Computed values

LaNb2O6 (space group C2/m) was studied in PBEsol+DMFT, where its largest lasting moment of a d shell in the paramagnet equals 0.004 μB, its largest instantaneous moment of a d shell equals 1.409 μB and its mass enhancement of the quasiparticles equals 1.108.
The (001) surface of HfTiSi (space group P4/nmm) (14.5 Å film) was studied in PBEsol+DMFT, where its largest lasting moment of a d shell in the paramagnet equals 0.160 μB, its largest instantaneous moment of a d shell equals 1.637 μB and its mass enhancement of the quasiparticles equals 1.107.
Within PBEsol+DMFT, a CrCu2Na2Te4(010) slab (space group C2/m) (film 5.9 angstroms in thickness) is found to have a largest lasting moment of a d shell in the paramagnet of 4.145 μB and a largest instantaneous moment of a d shell of 4.259 μB.
Al5FeHf (space group P4/mmm) was studied in PBEsol+DMFT, where its largest lasting moment of a d shell in the paramagnet equals 0.207 μB and its largest instantaneous moment of a d shell equals 1.637 μB.
Within PBEsol+DMFT, Pd substituting for Al in RuAl2 (space group I4/mmm) (25% Pd) is found to have a largest lasting moment of a d shell in the paramagnet of 0.159 μB and a largest instantaneous moment of a d shell of 1.416 μB.
Within PBEsol+DMFT, neutral antisite Ni on the Cu sublattice in Al4Co2CuNi (space group P4/mmm) (calculated in a cell of 32 atoms) is found to have a largest lasting moment of a d shell in the paramagnet of 0.303 μB and a largest instantaneous moment of a d shell of 1.341 μB.
Within PBEsol+DMFT, Rh2P2SeS (space group P21) is found to have a largest lasting moment of a d shell in the paramagnet of 0.042 μB and a largest instantaneous moment of a d shell of 1.177 μB.
Within PBEsol+DMFT, Si substituting for C (site 5 of 6) in Cr3Ta2NbC6 (space group P3m1) (1 in 24) is found to have a largest lasting moment of a d shell in the paramagnet of 1.321 μB and a largest instantaneous moment of a d shell of 2.229 μB.
Hf at the Ta position in MnRh6Ta (space group P4/mmm) (on 1 of 4 sublattice sites) was studied in PBEsol+DMFT, where its largest lasting moment of a d shell in the paramagnet equals 3.673 μB and its largest instantaneous moment of a d shell equals 3.839 μB.
Within PBEsol+DMFT, Ti3V2N4 (space group C2/m) is found to have a largest lasting moment of a d shell in the paramagnet of 0.157 μB, a largest instantaneous moment of a d shell of 1.805 μB and a mass enhancement of the quasiparticles of 1.239.
A neutral La vacancy in BaLaMn2S5 (space group P4/mmm) (36-atom cell) was studied in PBEsol+DMFT (remark: not the ground state), where its largest lasting moment of a d shell in the paramagnet equals 3.834 μB and its largest instantaneous moment of a d shell equals 3.973 μB.
Within PBEsol+DMFT, Al5RhY (space group P4/mmm) is found to have a largest lasting moment of a d shell in the paramagnet of 0.000 μB and a largest instantaneous moment of a d shell of 1.095 μB.